DFT results

Q: What does GGA-PBEsol give for the (1 0 1) surface of Ag4Al (I4/m, No. 87) (10.2 Å thick layer)?
A: The computed bandgap energy is 0.00 eV.

Q: What does PET-OMat-S (machine-learned potential) give for a neutral Te vacancy (7-fold site) in K6MnTe4 (P63mc) (44-atom cell, from the pure elements)?
A: The defect formation energy is 3.22 eV.